Task: estimate the r2SCAN result for a neutral vacancy on the Ga sublattice (VGa) (next to 3 Ga, 3 Hf and 8 Pd) in trigonal HfPd3Ga2 in P-3m1 (36-atom host supercell, chemical potentials taken from the elemental phases).
Answer: E_form 1.2 eV

Q: What does LDA give for a neutral Te vacancy in In2TeS4 in I4/m (28-atom cell, from the pure elements) (remark: doubtful: it includes the strain energy of another functional's geometry)?
A: The E_form is 2.5 eV.

Task: estimate the r2SCAN+SOC result for a neutral Ta interstitial (Ta_i) in trigonal Ta4Nb2C3 in P31m (27-atom host supercell, chemical potentials taken from the elemental phases) (remark: doubtful: it includes the strain energy of another functional's geometry).
Answer: E_form 8.6 eV

Task: estimate the PET-OMat-S (machine-learned potential) result for a neutral vacancy on the Ge sublattice (VGe) (site 3 of 3) in monoclinic Ti5Pt3Ni2Ge5 in C2 (30-atom host supercell, chemical potentials taken from the elemental phases).
Answer: E_form 3.8 eV

Q: What does r2SCAN+D3(BJ)-ATM give for a neutral N vacancy in Zr3InN2 in P63/mmc (36-atom cell, from the pure elements)?
A: The E_form is 3.9 eV.

Q: What does r2SCAN give for a neutral vacancy on the Ti sublattice (VTi) in tetragonal Ti2ZnAl in P4/mmm (32-atom host supercell, chemical potentials taken from the elemental phases)?
A: The E_form is 2.0 eV.

Q: What does SevenNet-l3i5 (machine-learned potential) give for a neutral S-on-Se antisite defect (SSe) in monoclinic ZrSSe in P2/m (24-atom host supercell, chemical potentials taken from the elemental phases) (remark: doubtful: it includes the strain energy of another functional's geometry)?
A: The E_form is -0.3 eV.

Task: estimate the HSE06 result for a neutral Sr vacancy in SrIn2N2 in P63/mmc (40-atom cell, from the pure elements) (remark: doubtful: it includes the strain energy of another functional's geometry).
Answer: E_form 5.4 eV

Task: estimate the r2SCAN result for a neutral vacancy on the N sublattice (VN) (site 4 of 4) in monoclinic In3N2As in Cm (36-atom host supercell, chemical potentials taken from the elemental phases).
Answer: E_form 1.4 eV

Q: What does vdW-DF3-opt1 give for a neutral Rh interstitial in BaIrRhO6 in P312 (27-atom cell, from the pure elements) (remark: doubtful: it includes the strain energy of another functional's geometry)?
A: The E_form is -0.7 eV.

Task: estimate the SevenNet-0 (machine-learned potential) result for a neutral Ca vacancy in CaRuPd2Ga4 in R-3m (32-atom cell, from the pure elements).
Answer: E_form 2.5 eV

Task: estimate the HSE06 result for a neutral As-on-Pd antisite defect (AsPd) in hexagonal La2PdAs2 in P6_3/mmc (30-atom host supercell, chemical potentials taken from the elemental phases) (remark: doubtful: it includes the strain energy of another functional's geometry).
Answer: E_form 1.9 eV

Task: estimate the HSE06 result for a neutral vacancy on the In sublattice (VIn) in orthorhombic Sc2InGaN4 in Pmmm (32-atom host supercell, chemical potentials taken from the elemental phases) (remark: doubtful: it includes the strain energy of another functional's geometry).
Answer: E_form 5.1 eV

Task: estimate the PBEsol result for a neutral vacancy on the In sublattice (VIn) in tetragonal MnAu5In in P4/mmm (28-atom host supercell, chemical potentials taken from the elemental phases).
Answer: E_form 1.7 eV

Q: What does LDA give for a neutral Rh vacancy in Y6RhZn in C2/m (32-atom cell, from the pure elements) (remark: doubtful: it includes the strain energy of another functional's geometry)?
A: The E_form is 2.2 eV.

Task: estimate the r2SCAN result for a neutral As-on-Ga antisite defect (AsGa) (site 2 of 2) in orthorhombic Ga2NAs in Pmc2_1 (32-atom host supercell, chemical potentials taken from the elemental phases).
Answer: E_form 1.9 eV

Q: What does PBEsol give for a neutral vacancy on the vanadium sublattice (v_V) in cubic V2CrMn in Fm-3m (32-atom host supercell, chemical potentials taken from the elemental phases)?
A: The E_form is 4.5 eV.

Q: What does r2SCAN give for a neutral Zr vacancy in MgZrRhIn in F-43m (32-atom cell, from the pure elements)?
A: The E_form is 0.3 eV.

Task: estimate the HSE06 result for a neutral vacancy on the Ca sublattice (VCa) in rhombohedral LiCaCl3 in R3c (40-atom host supercell, chemical potentials taken from the elemental phases) (remark: doubtful: it includes the strain energy of another functional's geometry).
Answer: E_form 11.2 eV

Task: estimate the rVV10 result for a neutral Au vacancy in Au in R-3m (27-atom cell, from the pure elements).
Answer: E_form 0.4 eV
Measurements on Au (fcc, Fm-3m) find a vacancy formation energy of 0.98 eV.

Q: What does HSE06 give for a neutral Ag-on-Cu antisite defect (AgCu) in orthorhombic Ba4Ag3Cu in Pmm2 (32-atom host supercell, chemical potentials taken from the elemental phases) (remark: doubtful: it includes the strain energy of another functional's geometry)?
A: The E_form is -0.5 eV.

Task: estimate the PET-OMAD-S (machine-learned potential) result for a neutral Nb vacancy (site 5 of 5) in Nb14ZnSn in P4/mmm (32-atom cell, from the pure elements).
Answer: E_form 2.3 eV

Q: What does HSE06 give for a neutral Y interstitial (Y_i) in orthorhombic FrY2F7 in Cmmm (30-atom host supercell, chemical potentials taken from the elemental phases)?
A: The E_form is 4.7 eV.

Q: What does HSE06 give for a neutral In interstitial (In_i) in triclinic In6AlAs5Sb2 in P1 (28-atom host supercell, chemical potentials taken from the elemental phases) (remark: doubtful: it includes the strain energy of another functional's geometry)?
A: The E_form is 3.0 eV.